First-principles data

Within DFT-PBEsol, solute Zn at a Σ = 3 (110) twist boundary in BCC Mo (1 solute atom per 0.84 nm²) (remark: the same calculation in r2SCAN missed its lab check) is found to have a segregation energy from a substitutional site in bulk Mo (negative if bound) (most stable site) of -0.12 eV.